- O_i point defect near the interface of a-SiO2 on a-InGaZnO4, 6.2 Å into the amorphous SiO2 from interface 2, bonded to 1 O + 1 Si at charge 0: DFT (r2SCAN) (remark: one site in one model; shallow levels aren't counted) Fermi-level-independent charge state in the band gap of amorphous InGaZnO4 0.00 e
- Sn on Ga's site near the interface of amorphous HfO2 on amorphous InGaZnO4, 1.1 Å into the amorphous InGaZnO4 from interface 1, at a site bonded to 5 O: DFT (r2SCAN) (remark: one site in one model; shallow levels aren't counted; a lower state of another sort isn't counted) Fermi-level-independent charge state in the band gap of amorphous InGaZnO4 1 e